Calculations on a-(Al2O3)0.299(SiO2)0.416(SrO)0.286 with r2SCAN meta-GGA (remark: a learned potential made the glass) yield a calculated band gap (tail states included) of 4.320 eV.

With r2SCAN+rVV10, we obtain for a-Ge25Se70S5 (at.%) (remark: a learned potential made the glass) an electronic dielectric constant εel of 5.87 and a total static dielectric constant of 7.57.

Calculations on a-(SiO2)0.72(B2O3)0.177(Al2O3)0.043(BaO)0.061 with r2SCAN+rVV10 (remark: a learned potential made the glass) yield a material density of 2.354 g/cm³, a Young's modulus E of 46.503 GPa, an average number of nearest neighbors per cation of 3.889, an average bond distance of 1.693 Å and a formation energy of -2.889 eV/atom.

With r2SCAN+rVV10, we obtain for a-Hf0.81Si0.19O1.263N0.491 (remark: a learned potential made the glass) a material density of 8.551 g/cm³, a Young's modulus E of 157.671 GPa, an average number of nearest neighbors per cation of 5.755, an average bond distance of 2.066 Å and a formation energy of -2.977 eV/atom.